At the optPBE-vdW level, HfScMg [P3m1] shows a volume of 23 Å^3/atom.
According to HSE06 hybrid DFT, AgCuNb₃ [I4mm] has a N(E) within ~0.4 eV of E_F of 0.465 states/eV per atom and a mixing energy relative to Nb₃Cu₂ and Nb₃Ag₂ in the I4/mmm structure of 6.708 meV/atom.
According to HSE06 hybrid DFT, SnNiRhHf [F4̄3m] has a calculated band gap of 0.0 eV.
At the vdW-DF2 level, PdMoV₂ [P4/mmm] shows a formation energy from the elements of -0.1 eV atom⁻¹.
According to DFT (PBEsol), AlNiTa₄ [I422] has a lowest ω_opt(Γ) (< 0 if imaginary) of 64.87 1/cm.
According to HSE06 hybrid DFT, HgNa₂Br₂I₂ [P1] has a formation energy from the elements of -1.1 eV atom⁻¹.
At the r2SCAN meta-GGA level, Cu₃Zr₂Si [R3̄m] shows a magnetic moment of 0.4 μB/atom.
At the EV93 level, Ca₂SiSe₄ [Ama2] shows an orientationally averaged electronic relative permittivity ε_r,∞ of 5.570 and an orientationally averaged refractive index in the long-wavelength limit of 2.360.
At the r2SCAN meta-GGA level, SnGaZn₂Cd₄La₂ [C222] (remark: without LO-TO splitting) shows a top zone-centre optical mode of 194 1/cm.
According to MACE-MPA-0 (machine-learned potential), ZnHgCdMgO₄ [Cm] has a volume of 15 Å^3/atom.
According to DFT-LDA, Ga₂In₂PSbAs₂ [Pm] has a calculated band gap of 0.0 eV.
At the r2SCAN meta-GGA level, Na2LiAlH6 [Fm-3m] shows an orientationally averaged electronic relative permittivity ε_r,∞ of 3.319, an orientationally averaged refractive index in the long-wavelength limit of 1.822 and a signed birefringence (n_ε − n_ω) of 0.000.
At the AM05 level, ZnMgLi₂Rb₂Se₄ [C222] shows an orientationally averaged electronic relative permittivity ε_r,∞ of 4.598 and an orientationally averaged refractive index in the long-wavelength limit of 2.144.
At the HISS level, WMoS₆ [C2/m] shows a N(E) within ~0.4 eV of E_F of 0.403 states/eV per atom, a G_VRH of 59.73 GPa, an E_VRH of 147.6 GPa, a highest Γ-point phonon frequency of the simulation cell of 487.6 1/cm, a Poisson's ratio (Voigt–Reuss–Hill average) of 0.235 and a longitudinal sound speed in the polycrystalline material of 5.755 km s⁻¹.
At the OFR2 level, CuY₂Mg [P4/mmm] shows a formation energy from the elements of -0.2 eV atom⁻¹.
According to DD-r2SCANH, La4Te3SeS3 [C2] (on the lattice of Y4Te3SeS3) has a calculated direct band gap of 2.439 eV.